DFT results

r²SCAN predicts that Ti4InPN2 (P-6m2, no. 187) has an ε′(633 nm) of 2.1 and an ε″(633 nm) of 23.
r²SCAN gives Ru5AuGa6 (Immm, no. 71) a closest Ru–Ga contact distance of 2.54 angstrom and a closest Au–Ga contact distance of 2.70 angstrom.
r2SCAN+rVV10 predicts that CsKLiCl3 (Cmcm, no. 63) has an atomic volume of 30.7 A^3/atom.
r²SCAN gives Nb3AuC (Cmcm, no. 63) a formation energy from the elements of -0.40 eV per atom.
r2SCAN+rVV10 predicts that C4H5N3 (Cmc2_1, no. 36) has a c-axis hole mass m_h,c of 12 m₀ and a hole effective mass along the b axis of 42 m₀.
r²SCAN gives Zn4FeSe5 (Cm, no. 8) a first-order pressure coefficient of the electronic gap of -11.2 meV/GPa, a calculated V(dE_g/dV) of 0.72 eV, a calculated volume deformation potential of the minimum direct band gap of 0.65 eV, a d ln μ/d ln V of the magnetic moment μ of 0.15 and a B of 64.1 GPa.
r2SCAN+U gives Sr2CoIrO6 (P-1, no. 2) a m_e* of 2.00 m₀.
r²SCAN gives the 193Ir Mössbauer parameters of MgNbIrZn (F-43m, no. 216) an Ir Mössbauer isomer shift with respect to iridium metal of 0.94 mm/s and a quadrupole splitting ΔE_Q of Ir of 0.00 mm/s.
r²SCAN predicts that BaCuScSe3 (Cmcm, no. 63) has a shear elastic modulus of 32.0 GPa, an elastic modulus (E) of 80.5 GPa, a Poisson's ratio σ of 0.26, a theoretical density of 5.53 g/cm^3, a B of 54.7 GPa and an A^U of 0.48.
r²SCAN predicts that TaCoAl2 (P4/mmm, no. 123) has an ω_p of 4.06 eV, a square root of the mean-square Fermi velocity of 4.31 ×10⁵ m/s, a ρ·λ of 14.6 ×10⁻¹⁶ Ω m², a lowest free-carrier plasma energy of 2.82 eV, a largest principal value of ω_p of 4.56 eV and a product of resistivity and electron mean free path along the most favourable axis of 11.7 ×10⁻¹⁶ Ω m².
r²SCAN predicts that RbFeHfS3 (P-1, no. 2) has a magnetization M of 0.00 μB per atom.
r2SCAN+rVV10 predicts that SrCa2PbCl8 (P2/m, no. 10) has a ΔE(VB1–VB2) of 0.72 eV.
r²SCAN predicts that TiIn (P4/mmm, no. 123) has a bulk resistivity times mean free path along the axis where the product is largest of 32.8 ×10⁻¹⁶ Ω m².
r²SCAN predicts that ThCo9Si2 (I4_1/amd, no. 141) has a Si 3p electron count per atom (filled states) of 3.2 and a centroid of the occupied Si 3p PDOS (E_F = 0) of -4.75 eV.
r²SCAN gives HfNbCAs (P-3m1, no. 164) a shear elastic modulus of 133 GPa, an elastic modulus (E) of 326 GPa, a Poisson's ratio σ of 0.23, a theoretical density of 9.91 g/cm^3, a B of 198 GPa and an A^U of 0.26.
r²SCAN predicts that ordered Zr0.5Ti0.5Ga3 (P4/mmm, no. 123) has an ε′(633 nm) of -1.9 and an ε″(633 nm) of 18.
r²SCAN predicts that BaAu8Zn4 (I4/mmm, no. 139) (remark: elastically unstable) has a theoretical density of 13.8 g/cm^3.
r²SCAN gives Ca3Ni3In (Cmcm) a volume-normalized absorption cross section of a small nanosphere in water (400–700 nm) of 23 μm²/μm³ and a volume-normalized absorption cross section of a small nanosphere in water (700–1350 nm) of 6.7 μm²/μm³.
r²SCAN predicts that Sr2MgGa2 (C2/m, no. 12) has a bulk modulus K of 32 GPa.
r²SCAN gives SrLaInO4 (Pca2_1, no. 29) a formation energy from the elements of -2.83 eV per atom.
r²SCAN gives Mg2Rh4InGe (P4/mmm, no. 123) a mean imaginary part of the interband dielectric function from 800 to 2500 nm of 23.
r2SCAN+U predicts that CaFe2Si4O12 (C2, no. 5) has an energy above the convex hull of 21 meV/atom and a theoretical density of 3.51 g/cm^3.
r2SCAN with spin–orbit coupling gives CsLaGe2O6 (C2/c, no. 15) a spin splitting ΔE_VB of 0.00 meV, a VB spin-splitting coefficient α of 0.00 eV Å, an energy separation of the spin-split conduction bands of 0.00 meV and a coefficient α of the linear-in-k spin splitting in the conduction band of 0.00 eV Å.
r2SCAN+rVV10 predicts that Rb3PaNp3S8 (R-3m) has a V_zz at the Rb nucleus of -5.34 ×10²¹ V/m², a quadrupole asymmetry parameter for rubidium of 0.39, a modulus of the rubidium nuclear quadrupole coupling e²Qq/h of 17.2 MHz and a frequency of the uppermost Rb NQR line of 8.83 MHz.